Computed values

GaN(0001), with OH on three in four of the top Ga atoms and H2O on the rest, after adsorbing 7.6 HF per nm² (1.05 nm² cell) was studied in r²SCAN+rVV10 (remark: a rebuilt layer, which a real surface needn't reach; the polar slab has an unscreened field; the starting surface has a lower form), where its mean Bader charge (added F bonded to 1 Ga) equals -0.77 e and its mean F-Ga bond length (added F bonded to 1 Ga) equals 1.841 Å.

the Si0.5Ge0.5(100)-(2×1) surface with one H on each dimer atom, after F has replaced 0.8 H per nm² (1.23 nm² cell) was studied in r²SCAN+rVV10 (remark: one random arrangement of the alloy), where its mean Bader charge (added F bonded to 1 Si) equals -0.88 e and its mean F-Si bond length (added F bonded to 1 Si) equals 1.613 Å.